Computed values

InAlP2 in Cm, (010) surface, 8.0 Å film; HSE06@PBE; VBM depth below vacuum 5.96 eV
zinc-blende InP in #216; WC; calculated direct gap Eg,dir 0.554 eV; vs measured: band gap = 1.35 eV (300 K)
ordered Mg0.6Cd0.4O(010) in #71, t_film = 6.7 Å; r²SCAN+D3(BJ)-ATM; VBM depth below vacuum 5.21 eV
Hf2Zr2C3N in #160, neutral C_N center, 32-atom host supercell, chemical potentials taken from the elemental phases; PBEsol; energy of formation 2.08 eV
Hg3Zn2SeTe4 in R3m, (11-20) surface, 8.8 Å film; PBEsol; mean NN distance 2.620 angstrom; geometric slab thickness excluding atomic radii 7.554 angstrom; minimum distance between any two atoms 2.413 angstrom
AlCu in R-3m; PBEsol; mean density of states in a window of roughly ±0.4 eV centred on EF 0.317 states/eV per atom
PtAuSn8(100) in #21, t_film = 12.9 Å; r2SCAN (remark: doubtful: the cells may differ in a second way, such as a distortion that only some of them made, so their differences needn't come from the stated change); mean density of states in a window of roughly ±0.2 eV centred on EF 0.423 states/eV per atom
Li3TlTe3 in #221; PBE; isotropic shear modulus μ (Hill approximation) 9.74 GPa; Young's modulus (Voigt–Reuss–Hill average) 26.04 GPa; stiffness matrix element C11 51.84 GPa; stiffness matrix element C12 13.97 GPa; stiffness matrix element C44 6.03 GPa
Fe3Co5Pt2 in #123, Ga_Fe center (site 1 of 2), 8.33% Ga substitution; r2SCAN; mean density of states in a window of roughly ±0.4 eV centred on EF 0.538 states/eV per atom; electron spin polarization in an energy window around EF -52.82 %; total magnetic moment per cell 72.42 Bohr magnetons; largest on-site spin moment 3.056 Bohr magnetons
BN in P-6m2, sheet, 1 layer; r²SCAN+rVV10; CBM depth below vacuum 0.86 eV; vs measured: BN (cubic, F-43m): electron affinity = -0.3 eV
Cd3TeS2 in #8, I_Te center, 1/6 substitution; SevenNet-l3i5 (machine-learned potential); substitutional energy -0.29 eV
ZrGeO4 in I41/a, (001) surface, 10.5 Å film; PET-OMat-S+D3(BJ) (machine-learned potential); surface energy per unit area 1.22 J/m2
cobalt blue (CoAl2O4), neutral Al_Co center, cell size N_atoms = 28; AM05 (remark: doubtful: the moment doesn't fit the electron count, so bands are partly filled on this k-mesh); total magnetic moment per cell 2.769 Bohr magnetons; largest on-site spin moment 2.086 Bohr magnetons
CuPt-ordered In0.5Ga0.5As, Hg_In center, 1/7 substitution; PBE+D3(BJ) (remark: doubtful: it includes the strain energy of another functional's geometry); substitutional energy 1.20 eV
Te5Se in #5; LDA; mean atomic volume 30.6 Å3/atom
Cd3ZnTe4 in P3m1, neutral Zn vacancy, 32-atom cell, from the pure elements; PET-OMat-S (machine-learned potential); energy of formation 2.01 eV